{"formula": "CsNa2Bi", "sg": "Fm-3m", "case": "(110) surface, 5.7 Å film", "xc": "TM", "conduction band minimum below the vacuum level [eV]": 1.94}
{"formula": "Be3ZnO4(1 0 0)", "sg": "#121", "case": "10.0 Å film", "xc": "r2SCAN meta-GGA", "conduction band minimum below the vacuum level [eV]": 6.12}
{"formula": "InSnBr3(10-10)", "sg": "#148", "case": "4.5 Å film", "xc": "DFT (PBEsol)", "conduction band minimum below the vacuum level [eV]": 3.00}
{"formula": "TeSe2", "sg": "#166", "case": "2D sheet, 3 layers", "xc": "HSE06+D3", "conduction band minimum below the vacuum level [eV]": 5.16}
{"formula": "pyrite-type FeTe2(0 0 1)", "case": "6.2 Å film", "xc": "HSE06 hybrid DFT", "remark": "doubtful: this k-mesh is coarse for a metal", "conduction band minimum below the vacuum level [eV]": 3.93}
{"formula": "Sr2HfS4(1 0 0)", "sg": "#55", "case": "18.2 Å film", "xc": "HSE12s+SOC", "conduction band minimum below the vacuum level [eV]": 3.33}
{"formula": "LiBi3O4At2(1 1 0)", "sg": "#38", "case": "5.9 Å film", "xc": "DFT (PBEsol)", "remark": "doubtful: the cell isn't fully relaxed", "conduction band minimum below the vacuum level [eV]": 3.29}
{"formula": "BaAuGa(0 0 1)", "sg": "#198", "case": "6.9 Å film", "xc": "HISS", "conduction band minimum below the vacuum level [eV]": 2.76}